First-principles data

[r²SCAN+rVV10] Sn2AgSb [R-3m, #166], 119Sn Mössbauer spectrum: Sn isomer shift δ (vs. CaSnO3 or SnO2) = 2.54 mm/s, Sn quadrupole splitting = -0.10 mm/s, principal component of the electric field gradient at the tin site = 1.23 ×10²¹ V/m², tin electric field gradient (EFG) asymmetry parameter = 0.00
[DFT (r2SCAN)] Sn2Au3Pd2 [C2/m, #12], 119Sn Mössbauer spectrum: Sn isomer shift δ (vs. CaSnO3 or SnO2) = 1.96 mm/s, Sn quadrupole splitting = -0.66 mm/s, principal component of the electric field gradient at the tin site = 7.24 ×10²¹ V/m², tin electric field gradient (EFG) asymmetry parameter = 0.76